Calculated properties

Formula  Case  Functional  Remark  ⁶³Cu NQCC (eQV_zz/h) [MHz]
monoclinic hafnium dioxide  Ba_Hf–Cu_i pair, charge 0, spin 1/2, about C1 symmetry, nucleus: Cu with 4 O at 1.90 to 1.93 Å and 2 Hf at 2.55 to 2.56 Å, part of the defect and with the most spin  r2SCAN on HSE06 geometries  not checked against measurements  9.88